{"formula": "KNi4O5F", "sg": "Cmmm", "xc": "PBE+U", "volume [Å³/atom]": 11.6}